First-principles data

a-InGaZnO (In:Ga:Zn = 1:2:1), O atom (bonded to 1 In, 2 Ga and 1 Zn; 2.85 Å from the defect) at an O vacancy holding one H (charge +1; as H on metal; the missing O was bonded to 1 In, 1 Ga and 1 Zn; nearest metals Zn at 2.0 Å, Ga at 2.0 Å, In at 2.9 Å, Ga at 3.1 Å and Ga at 3.2 Å) by r2SCAN meta-GGA (remark: not checked against measurements; a learned potential made the glass; without the cell's charged background, about 0.2 eV higher per unit of positive charge; with the core hole its sign may differ) -> initial-state ΔBE(O 1s) vs. the O mean in the defect-free film 0.44 eV, O 1s binding energy shift without final-state effects, relative to the same atom in the absence of the defect 0.16 eV